Calculated properties

When a surface Co atom (bonded to H and 9 Co; level with the adsorbate-free surface's top heavy atom; one of 3 alike) beside adsorbed atomic H on clean Co(0001) (adsorbed at a surface density of 1.19 × 10¹⁴ per cm²) is calculated with r2SCAN on r2SCAN+rVV10 geometries, the Bader charge of Co (ground state) is 0.07 e, the Bader charge of Co (with the core hole, counting its charge) is -0.05 e, the local spin moment of Co (ground state) is 1.81 μB and the local spin moment of Co (with the core hole) is 0.47 μB.
When Co migration by the interstitial mechanism in Ta2C (P-3m1) is calculated with DFT (r2SCAN), the Bader charge of Co (at the transition state) is -0.72 e, the magnetic moment of Co (at the transition state) is 0.0 μB, the relaxation volume (at the transition state) is 15.8 Å³, the shortest Co-C distance (at the transition state) is 1.85 Å and the shortest Co-Ta distance (at the transition state) is 2.08 Å.
When individual Co atom on free-standing graphene with a pore-6 defect (six atoms of one ring removed) and 6 O substitutionals on the rim sites (where the atom settles on the sheet) is calculated with r2SCAN+rVV10, the Bader charge of Co is 0.97 e, the Hirshfeld moment of Co is 2.44 μB, the net spin moment is 3 μB, the shortest Co-O distance is 1.84 Å and the shortest Co-C distance is 1.91 Å.
When a surface Co atom (bonded to 6 Si, and to C of the adsorbate; 0.5 Å below the adsorbate-free surface's top heavy atom) beside reacted CF2 (split into CF (on Co and Si) and F (on Si)) on bare CoSi2(111), ending in a Si-Co-Si trilayer (coverage 0.91 per nm²) is calculated with r2SCAN on r2SCAN+rVV10 geometries (remark: other products may be lower), the Bader charge of Co (ground state) is -0.60 e and the Bader charge of Co (with the core hole, counting its charge) is -0.42 e.
We ran r2SCAN+rVV10 on Co/h-BN free-standing monolayer with a pentagon-heptagon grain boundary, tilt angle 21.8°, homoelemental N-N bonds (one Co atom) (adsorbed from above) and found that its Bader charge of Co is 0.12 e, its Hirshfeld moment of Co is 2.77 μB, its net spin moment is 3 μB, its shortest Co-B distance is 2.27 Å and its shortest Co-N distance is 2.28 Å.
When cobalt diffusing by the vacancy mechanism in W (Im-3m, #229) (on the W sublattice, in a pair with one W vacancy) is calculated with DFT (r2SCAN), the Bader charge of Co (at the transition state) is -0.21 e, the magnetic moment of Co (at the transition state) is 1.74 μB, the relaxation volume (at the transition state) is -8.5 Å³ and the shortest Co-W distance (at the transition state) is 2.66 Å.
We ran DFT (r2SCAN) on interstitial Co in VN (P-6m2) and found that its Bader charge of Co is -0.06 e, its magnetic moment of Co is 0.0 μB, its relaxation volume is 14.6 Å³, its shortest Co-N distance is 1.77 Å and its shortest Co-V distance is 2.19 Å.
We ran DFT (r2SCAN) on Co_{N} in TiN (titanium nitride) (Fm-3m, #225) and found that its Bader charge of Co is -1.37 e, its magnetic moment of Co is 0.0 μB, its relaxation volume is 8.2 Å³ and its shortest Co-Ti distance is 2.22 Å.
When Co_{Al} in Al (Fm-3m, #225) (supercell with 108 lattice sites) is calculated with DFT (r2SCAN), the Bader charge of Co is -1.22 e, the shortest Co-Al distance is 2.74 Å, the displacement of Co off the lattice site is 0.00 Å, the coordination number of Co is 12, the relaxation volume is -12.4 Å³ and the isotropic value of the elastic dipole tensor is -7.2 eV.
When Co adatom on a free-standing 1T-TiS2 monolayer containing a single top-layer S vacancy (adsorbed from above) is calculated with r2SCAN+rVV10, the Bader charge of Co is 0.21 e, the Hirshfeld moment of Co is 1.03 μB, the net spin moment is 0.99 μB, the shortest Co-S distance is 2.12 Å and the shortest Co-Ti distance is 2.40 Å.
We ran DFT (r2SCAN) on cobalt diffusing by the vacancy mechanism in MoP (molybdenum phosphide) (P-6m2, #187) (on the Mo sublattice, in a pair with one Mo vacancy) and found that its Bader charge of Co (at the transition state) is 0.43 e, its magnetic moment of Co (at the transition state) is 1.43 μB, its relaxation volume (at the transition state) is 1.4 Å³ and its shortest Co-P distance (at the transition state) is 2.40 Å.
When an Co atom dissolved interstitially in amorphous SiO2 (charge state q = -1, lowest-energy site per supercell, averaged over supercells) is calculated with DFT (r2SCAN) (remark: a learned potential made the glass), the Bader charge of Co is 0.35 e and the net spin moment is 2 μB.